compound  space group  case  functional  remark  result
Al2InGa5As7Sb  Pm, monoclinic  +0.5% uniaxial deformation along [001]  HSE06  doubtful: the result may owe much to the strain of another method's geometry  theoretical band-gap energy 0.36 eV
MnAu5Ag2  I4/mmm, tetragonal  -  r2SCAN+rVV10  without LO-TO splitting  highest Γ-point phonon frequency 171 cm^-1